Computed values

added Ag atom in a-SiOCN (11% H), charge state 0, averaged over cells | r²SCAN (remark: not checked against measurements; the glass is a bond-switching model) | barrier to migrate 10 Å from its lowest site: 1.05 eV
an extra Co atom in amorphous AlN, charge +1, mean over cells | PBEsol on r2SCAN geometries (remark: not checked against measurements; a learned potential made the glass; a saddle is unconfirmed) | barrier to migrate 10 Å from its lowest site: 2.36 eV
an extra Ni atom in amorphous Al2SiO5, charge 0, mean over cells | r2SCAN+rVV10 on r2SCAN geometries (remark: not checked against measurements; a learned potential made the glass) | barrier to migrate 10 Å from its lowest site: 1.64 eV
amorphous silicon oxycarbide with 9% C and without H, containing one interstitial Rh atom, charge state 0, averaged over cells | r2SCAN+rVV10 on r2SCAN geometries (remark: not checked against measurements; the glass is a bond-switching model) | barrier to migrate 10 Å from its lowest site: 2.29 eV
interstitial Ga atom in amorphous hydrogenated silicon carbonitride, a-SiCN:H, containing 21 at.% H, charge state 0, averaged over cells | r2SCAN+rVV10 on r2SCAN geometries (remark: not checked against measurements; the glass is a bond-switching model; the guest binds to a flaw of the glass in some cells; charge or spin leaves the guest in some cells) | barrier to migrate 10 Å from its lowest site: 2.94 eV
Mn atom inserted into amorphous HfSiO4, charge state +2, averaged over cells | r2SCAN+rVV10 on r2SCAN geometries (remark: not checked against measurements; a learned potential made the glass) | barrier to migrate 10 Å from its lowest site: 1.75 eV
an extra Ti atom in amorphous HfO2, charge +4, mean over cells | PBEsol on r2SCAN geometries (remark: not checked against measurements; a learned potential made the glass; a saddle is unconfirmed; a lower path may be missing; may be too low, as a lower state was found) | barrier to migrate 10 Å from its lowest site: 3.61 eV
Ru atom inserted into amorphous TeO2, charge state 0, averaged over cells | DD-PBE0 on r2SCAN geometries (remark: not checked against measurements; a learned potential made the glass; a lower path may be missing) | barrier to migrate 10 Å from its lowest site: 3.08 eV
an extra Zn atom in amorphous Si2N2O, charge 0, mean over cells | r2SCAN+rVV10 on r2SCAN geometries (remark: not checked against measurements; a learned potential made the glass; the guest binds to a flaw of the glass in some cells; the glass settles at the lowest site, which raises the barrier) | barrier to migrate 10 Å from its lowest site: 2.95 eV
Co atom inserted into amorphous Hf2Si2O5N2, charge state +2, averaged over cells | PBEsol on r2SCAN geometries (remark: not checked against measurements; a learned potential made the glass) | barrier to migrate 10 Å from its lowest site: 2.35 eV
Sn atom inserted into amorphous ZrO2, charge state +4, averaged over cells | DD-PBE0 on r2SCAN geometries (remark: not checked against measurements; a learned potential made the glass; a saddle is unconfirmed; a lower path may be missing) | barrier to migrate 10 Å from its lowest site: 4.71 eV
an extra Rh atom in amorphous Ge2As3Se5, charge +1, mean over cells | HSE06 on r2SCAN geometries (remark: not checked against measurements; a learned potential made the glass; the guest binds to a flaw of the glass in some cells; may be too low, as a lower state was found; a lower path may be missing) | barrier to migrate 10 Å from its lowest site: 1.87 eV
added Ag atom in a-SiBCN (8% H), charge state +1, averaged over cells | r²SCAN (remark: not checked against measurements; the glass is a bond-switching model; the guest binds to a flaw of the glass in some cells; the glass settles at the lowest site, which raises the barrier) | barrier to migrate 10 Å from its lowest site: 1.52 eV
interstitial Hf in a-SiN:H with 20 at.% H, charge state 0, averaged over cells | DD-PBE0 on r2SCAN geometries (remark: not checked against measurements; the glass is a bond-switching model; a saddle is unconfirmed; a lower path may be missing; charge or spin leaves the guest in some cells; an electronic state is unsure; the glass settles at the lowest site, which raises the barrier) | barrier to migrate 10 Å from its lowest site: 6.58 eV
an extra Ni atom in amorphous SiO2 of low density, charge +1, mean over cells | PBEsol on r2SCAN geometries (remark: not checked against measurements; the glass is a bond-switching model) | barrier to migrate 10 Å from its lowest site: 0.87 eV
an extra Mo atom in amorphous TeO2, charge +3, mean over cells | PBEsol on r2SCAN geometries (remark: not checked against measurements; a learned potential made the glass; a lower path may be missing; a saddle is unconfirmed) | barrier to migrate 10 Å from its lowest site: 3.66 eV
amorphous SiOₓ (x = 1.5) containing one interstitial Ir atom, charge state +1, averaged over cells | r2SCAN+rVV10 on r2SCAN geometries (remark: not checked against measurements; the glass is a bond-switching model; a lower path may be missing) | barrier to migrate 10 Å from its lowest site: 4.57 eV
Ru atom inserted into amorphous MgAl2O4, charge state +1, averaged over cells | DD-PBE0 on r2SCAN geometries (remark: not checked against measurements; a learned potential made the glass; a lower path may be missing) | barrier to migrate 10 Å from its lowest site: 2.30 eV
Ag atom inserted into amorphous InGaZnO4, charge state +1, averaged over cells | r2SCAN+rVV10 on r2SCAN geometries (remark: not checked against measurements; a learned potential made the glass) | barrier to migrate 10 Å from its lowest site: 1.94 eV
In atom inserted into amorphous Ta3N5, charge state +3, averaged over cells | DD-PBE0 on r2SCAN geometries (remark: not checked against measurements; a learned potential made the glass; a lower path may be missing) | barrier to migrate 10 Å from its lowest site: 3.79 eV
ordinary-density a-SiO2 from a bond-switching model, with one extra Rh atom, charge state +1, averaged over cells | r²SCAN (remark: not checked against measurements; the glass is a bond-switching model) | barrier to migrate 10 Å from its lowest site: 0.70 eV
Mo atom inserted into amorphous Ge2As3Se5, charge state 0, averaged over cells | DD-PBE0 on r2SCAN geometries (remark: not checked against measurements; a learned potential made the glass; charge or spin leaves the guest in some cells; the guest binds to a flaw of the glass in some cells; a lower path may be missing; a saddle is unconfirmed) | barrier to migrate 10 Å from its lowest site: 2.44 eV
interstitial Co atom in amorphous hydrogenated silicon carbonitride, a-SiCN:H, containing 21 at.% H, charge state +1, averaged over cells | r²SCAN (remark: not checked against measurements; the glass is a bond-switching model; the guest binds to a flaw of the glass in some cells; the glass settles at the lowest site, which raises the barrier; a lower path may be missing) | barrier to migrate 10 Å from its lowest site: 2.79 eV
Mo atom inserted into amorphous ZrSiO4, charge state +2, averaged over cells | PBEsol on r2SCAN geometries (remark: not checked against measurements; a learned potential made the glass) | barrier to migrate 10 Å from its lowest site: 2.14 eV